Simulation summary

When Mn on Hf's site in monoclinic HfO2 (P21/c) (charge -2, 5 unpaired electrons, no free-carrier scattering, 1e20 defects/cm³, averaged over directions) is calculated with HSE06 (partly with r2SCAN force constants) + T-matrix and Boltzmann transport (remark: the same calculation in r2SCAN missed its lab check on dopants that give free carriers; the defect's scattering is probably a little low; leaves out scattering by the defect's spin or reorientation; the host's anharmonic force constants fit less well than usual), the κ_ph at T = 200 K is 17.4 W/m-K, the κ_ph at T = 400 K is 8.69 W/m-K and the κ_ph at T = 600 K is 5.99 W/m-K.